formula & symmetry & system & functional & result \\
\hline
LaMnO6Sb & #149 & at 600 K & r2SCAN+U & lattice thermal conductivity 4.2 W/(m K); isotopically pure lattice thermal conductivity 4.2 W/(m K); lattice thermal conductivity in 100 nm grains 3.4 W/(m K); lattice thermal diffusivity 1.5 mm²/s; isochoric heat capacity 2.88 MJ/(m³ K); heat capacity weighted anharmonic linewidth percent of frequency 2.2 \\
CsFe2S3 & #63 & at 600 K & r2SCAN+rVV10 & lattice thermal conductivity 1.1 W/(m K); isotopically pure lattice thermal conductivity 1.1 W/(m K); lattice thermal conductivity in 100 nm grains 0.94 W/(m K); lattice thermal diffusivity 0.64 mm²/s; isochoric heat capacity 1.63 MJ/(m³ K); heat capacity weighted anharmonic linewidth percent of frequency 4.8 \\
AgZnPS4 & I-4 & at 600 K & DFT-r2SCAN & lattice thermal conductivity 0.88 W/(m K); isotopically pure lattice thermal conductivity 0.88 W/(m K); lattice thermal conductivity in 100 nm grains 0.66 W/(m K); lattice thermal diffusivity 0.49 mm²/s; isochoric heat capacity 1.79 MJ/(m³ K); heat capacity weighted anharmonic linewidth percent of frequency 7.3 \\
GeInSe & #166 & at 600 K & r2SCAN+rVV10 & lattice thermal conductivity (a) 7.1 W/(m K); lattice thermal conductivity (b) 7.1 W/(m K); lattice thermal conductivity (c) 0.93 W/(m K) \\